{"formula": "ordered Sr1.5Ca1.5Pd2", "sg": "Amm2, No. 38", "xc": "r2SCAN", "nearest-neighbour spacing d(Pd–Pd) [Å]": 2.78, "shortest Ca–Pd bond length [Å]": 3.09, "shortest Sr–Pd bond length [Å]": 3.09}
{"formula": "Ag1 Au1 Ba4 I2", "sg": "P2/m, No. 10", "xc": "r²SCAN+rVV10", "shortest Ba–Au bond length [Å]": 3.25, "shortest Ba–Ag bond length [Å]": 3.30, "shortest Ba–I bond length [Å]": 3.67}
{"formula": "Ba1 La5", "sg": "P4/mmm, No. 123", "xc": "r2SCAN", "nearest-neighbour spacing d(La–La) [Å]": 3.66, "nearest-neighbour spacing d(Ba–Ba) [Å]": 3.82}
{"formula": "Ba3 O9 Pd1 Sn2", "sg": "P-3m1, No. 164", "xc": "r2SCAN", "shortest Pd–O bond length [Å]": 2.03, "shortest Sn–O bond length [Å]": 2.05, "shortest Ba–O bond length [Å]": 2.86}
{"formula": "At1 Ba1 F5 Pb2", "sg": "P4/nmm, No. 129", "xc": "r2SCAN", "shortest Pb–F bond length [Å]": 2.28, "shortest Ba–F bond length [Å]": 2.79, "shortest Pb–At bond length [Å]": 3.67}
{"formula": "DyAl3C3", "sg": "P63/mmc", "xc": "r2SCAN", "shortest Al–C bond length [Å]": 1.97, "shortest Dy–C bond length [Å]": 2.55}
{"formula": "Fe4PdAl5", "sg": "P4/mmm", "xc": "r2SCAN", "shortest Fe–Al bond length [Å]": 2.50, "shortest Pd–Al bond length [Å]": 2.65}
{"formula": "Co2 Mn1 Sn3", "sg": "Cmmm, No. 65", "xc": "r2SCAN", "shortest Co–Sn bond length [Å]": 2.62, "shortest Mn–Co bond length [Å]": 2.62}
{"formula": "Cs1 I4 Pd1 Rb1", "sg": "Pmmm, No. 47", "xc": "r²SCAN+rVV10", "shortest Pd–I bond length [Å]": 2.64, "shortest Rb–I bond length [Å]": 3.73, "shortest Cs–I bond length [Å]": 3.84}
{"formula": "Ni4 Si1 Zn1", "sg": "C2/m, No. 12", "xc": "r2SCAN", "shortest Ni–Si bond length [Å]": 2.30, "shortest Ni–Zn bond length [Å]": 2.46}
{"formula": "C13H15NO6", "sg": "P21, No. 4", "xc": "r²SCAN+rVV10", "shortest H–O bond length [Å]": 0.97, "shortest C–H bond length [Å]": 1.08, "shortest C–O bond length [Å]": 1.21, "shortest O–N bond length [Å]": 1.22, "nearest-neighbour spacing d(C–C) [Å]": 1.39}
{"formula": "CeY2PuSe4", "sg": "P2/m", "xc": "r2SCAN", "shortest Y–Se bond length [Å]": 2.87, "shortest Pu–Se bond length [Å]": 2.98, "shortest Ce–Se bond length [Å]": 3.00}
{"formula": "Fr2 I6 In1 Y1", "sg": "Fm-3m, No. 225", "xc": "r²SCAN+rVV10", "shortest Y–I bond length [Å]": 3.00, "shortest In–I bond length [Å]": 3.25, "shortest Fr–I bond length [Å]": 4.42}
{"formula": "Mn1 Ni2 Sc3", "sg": "P4/mmm, No. 123", "xc": "r2SCAN", "shortest Sc–Ni bond length [Å]": 2.73, "shortest Sc–Mn bond length [Å]": 2.93}
{"formula": "Ge1 Y6 Zn5", "sg": "Cmmm, No. 65", "xc": "r2SCAN", "shortest Y–Zn bond length [Å]": 2.97, "shortest Y–Ge bond length [Å]": 3.06}
{"formula": "Sb1 Se4 Sn5", "sg": "I4/m, No. 87", "xc": "r²SCAN+rVV10", "shortest Sn–Se bond length [Å]": 2.90, "shortest Sn–Sb bond length [Å]": 2.98}
{"formula": "K3Mg2Cl6F", "sg": "I4/mmm", "xc": "r²SCAN+rVV10", "shortest Mg–F bond length [Å]": 1.92, "shortest Mg–Cl bond length [Å]": 2.49, "shortest K–Cl bond length [Å]": 3.04}
{"formula": "In1 Zn1 Zr6", "sg": "Pm-3, No. 200", "xc": "r2SCAN", "nearest-neighbour spacing d(Zr–Zr) [Å]": 2.74, "shortest Zr–Zn bond length [Å]": 3.10, "shortest Zr–In bond length [Å]": 3.12}
{"formula": "Br6 Cs3 Na1 Rb2", "sg": "C2/m, No. 12", "xc": "r²SCAN+rVV10", "shortest Na–Br bond length [Å]": 3.11, "shortest Rb–Br bond length [Å]": 3.39, "shortest Cs–Br bond length [Å]": 3.52}
{"formula": "C2 Na2 O6 Rb1", "sg": "C2/m, No. 12", "xc": "r2SCAN", "shortest C–O bond length [Å]": 1.27, "shortest Na–O bond length [Å]": 2.24, "shortest Rb–O bond length [Å]": 3.14}
{"formula": "Cl1 O1 Sb1", "sg": "P21/c, No. 14", "xc": "r2SCAN", "shortest Sb–O bond length [Å]": 1.96, "shortest Sb–Cl bond length [Å]": 2.41}
{"formula": "Bi1 F1 O4 Tc1", "sg": "C2/m, No. 12", "xc": "r2SCAN", "shortest Tc–O bond length [Å]": 1.71, "shortest Bi–F bond length [Å]": 2.22}
{"formula": "Ir2 La3", "sg": "P-3m1, No. 164", "xc": "r2SCAN", "shortest La–Ir bond length [Å]": 2.85}
{"formula": "K3Tm2ScSe6", "sg": "C2/m", "xc": "r²SCAN+rVV10", "shortest Sc–Se bond length [Å]": 2.75, "shortest Tm–Se bond length [Å]": 2.82, "shortest K–Se bond length [Å]": 3.23}
{"formula": "Mg2MnCo5B2", "sg": "Pbam", "xc": "r2SCAN", "shortest Co–B bond length [Å]": 2.02, "shortest Mg–B bond length [Å]": 2.48, "shortest Mn–Co bond length [Å]": 2.48}
{"formula": "Li5 Mn2 Ni1 O8", "sg": "C2/m, No. 12", "xc": "r²SCAN+U", "shortest Mn–O bond length [Å]": 1.90, "shortest Ni–O bond length [Å]": 1.90, "shortest Li–O bond length [Å]": 1.99}
{"formula": "C4H7N3O2S", "sg": "P2/c, No. 13", "xc": "r²SCAN+rVV10", "shortest H–N bond length [Å]": 1.02, "shortest C–H bond length [Å]": 1.08, "shortest C–O bond length [Å]": 1.26, "shortest C–N bond length [Å]": 1.35, "shortest C–S bond length [Å]": 1.69}
{"formula": "Ir1 Ru2 Sc3", "sg": "P4/mmm, No. 123", "xc": "r2SCAN", "shortest Sc–Ru bond length [Å]": 2.75, "shortest Sc–Ir bond length [Å]": 2.79}
{"formula": "La8 Pd2 Ru1", "sg": "C2/m, No. 12", "xc": "r2SCAN", "shortest La–Ru bond length [Å]": 2.78, "shortest La–Pd bond length [Å]": 3.02}
{"formula": "Ga3 La1 Mg1", "sg": "I-4m2, No. 119", "xc": "r2SCAN", "nearest-neighbour spacing d(Ga–Ga) [Å]": 2.49, "shortest Mg–Ga bond length [Å]": 2.68, "shortest La–Ga bond length [Å]": 3.32}
{"formula": "CeUSbN2", "sg": "I4mm", "xc": "r2SCAN", "shortest U–N bond length [Å]": 2.20, "shortest Ce–N bond length [Å]": 2.34, "shortest U–Sb bond length [Å]": 3.43}
{"formula": "Al2 Co9 Y1", "sg": "P4/mbm, No. 127", "xc": "r2SCAN", "nearest-neighbour spacing d(Co–Co) [Å]": 2.25, "shortest Co–Al bond length [Å]": 2.55, "shortest Y–Co bond length [Å]": 2.98}